DFT results

wurtzite LiBr(10-10) surface, 14.3-Å-thick slab by HSE => ionization energy 7.87 eV